crystal, symmetry, case, functional, remark, "E_rel (reference: Cm ordering, 46% unlike pairs) [meV atom⁻¹]"
PbCd2ZnSe4, "P1, triclinic", "P1-type order, 54% pairs of dissimilar atoms", GGA-PBEsol, -, -14.14
Pt2S2SeTe, "P1, triclinic", "P1-type order, 50% pairs of dissimilar atoms", PET-OMAD-S (machine-learned potential), doubtful: it includes the strain energy of another functional's geometry, 4.477
SrMg3PbN4, P1, Cm order with 36% unlike pairs, HSE, doubtful: a label or description may not fit the structure that was computed, 0.009
Hg2Zn3Se2STe2, P1, P1 order with 59% unlike pairs, HSE, doubtful: it includes the strain energy of another functional's geometry, 1.484
Mg2CuInSe4, "P1, triclinic", "P1-type order, 50% pairs of dissimilar atoms", GGA-PBEsol, -, 8.162